Simulation summary

According to DFT (PBEsol), a Ga-on-Fe substitution (GaFe) in LiFeMoO4Cl [P21/m] (1 in 4) has a density of electronic states g(E) within roughly 0.4 eV on either side of the Fermi level of 0.326 states/eV per atom, an electron spin polarization in an energy window around EF of -98.59 %, a total spin magnetic moment of the cell of 11 Bohr magnetons and a maximum spin magnetic moment on a single atom of 3.221 Bohr magnetons. At the DFT (r2SCAN) level, an Al-on-In substitution (AlIn) in MgCu4In [F-43m] (1 in 4) shows a density of electronic states g(E) within roughly 0.4 eV on either side of the Fermi level of 0.385 states/eV per atom. According to vdW-DF3-opt1, TiCu2Sb [P4/mmm] has a density of electronic states g(E) within roughly 0.4 eV on either side of the Fermi level of 0.497 states/eV per atom. According to SCAN+rVV10, ZrCoPt2 [I4/mmm] has a density of electronic states g(E) within roughly 0.4 eV on either side of the Fermi level of 0.436 states/eV per atom, an electron spin polarization in an energy window around EF of -16.50 % and a maximum spin magnetic moment on a single atom of 1.950 Bohr magnetons. According to hybrid DFT (HSE06), a neutral Te vacancy (site 2 of 2) in Y8Si3PTe4 [R-3m] (32-atom cell) has a density of electronic states g(E) within roughly 0.4 eV on either side of the Fermi level of 0.241 states/eV per atom. According to DFT (PBEsol), Cu2ZnGeSe3Te [Cm] has a density of electronic states g(E) within roughly 0.4 eV on either side of the Fermi level of 0.142 states/eV per atom. At the BEEF-vdW level, a neutral Pd vacancy (site 2 of 2) in Pd2AgB [R3m] (28-atom cell) shows a density of electronic states g(E) within roughly 0.4 eV on either side of the Fermi level of 0.233 states/eV per atom. According to TASK, Fe2Pd5 [P-1] has a density of electronic states g(E) within roughly 0.4 eV on either side of the Fermi level of 0.586 states/eV per atom, an electron spin polarization in an energy window around EF of -60.58 % and a maximum spin magnetic moment on a single atom of 3.585 Bohr magnetons.